DFT results

P63/mmc NbSe2(0001) on Pnma NiGe(001); r²SCAN+rVV10; work of separation (WoS) 1.26 J m-2; shortest distance across the interface 2.42 Å; work function of NbSe₂ minus that of NiGe 1.16 eV
Ti2AlC on AlSb(110); r²SCAN with HSE06 band edges (remark: this method failed a lab check: a barrier's change between two contacts on one III–V crystal; this method failed a lab check: a barrier's change between two nitrides or other such compounds on Si or Ge); n-type SBH 0.676 eV; p-type SBH 0.895 eV
Fm-3m Pd(100) on I4/mmm Ba4As2O(001); r²SCAN+rVV10 (remark: this method failed a lab check: work of separation); work of separation (WoS) 1.86 J m-2
CoSb₃ (110)/cubic C (110) heterointerface, lattice match 2; r²SCAN+rVV10 with HSE06 band edges; VBM of CoSb₃ relative to C 1.01 eV; CBM of CoSb₃ relative to C -3.50 eV